crystal	theory	remark	log10[k∞(200 °C)/s⁻¹]	log10[k∞(300 °C)/s⁻¹]	log10[k∞(400 °C)/s⁻¹]
gas-phase reaction Sc(OMe)3 → ScH(OMe)2 + HCHO	transition-state theory on PBE0-D3(BJ)	not checked against measurements; the saddle lies below the separated products	-12.1	-6.8	-3.0